Simulation summary

compound & space group & system & theory & result \\
\hline
PbCuF6 & P-1 & face: (1 0 -1) & r2SCAN+rVV10 & surface energy of the lowest termination of (10−1) 0.39 J/m² \\
Mo2 S2 Sb1 & P2₁/m & - & r2SCAN & formation energy -0.6 eV per atom \\
La₂Pd₅Ge₂ (lanthanum palladium germanide) & P4/mmm & (113)-oriented surface & r2SCAN & surface energy 1.1 J/m² \\
Ba-Al-Sn compound BaAl₃Sn & I4mm & - & r2SCAN & magnetic moment 0.0 μB per atom \\